Computed values

HSE predicts that Tl4SnTe3 (R-3m) has a calculated band gap of 0.00 eV.

HSE predicts that CsCl-type NH₄I has a calculated band gap of 4.44 eV.

GGA-PBE gives Rb₃Au₃PbSb (R3m, #160) a calculated band gap of 0.00 eV.

HSE predicts that Hg(IO3)2 (P21) has a calculated band gap of 4.28 eV.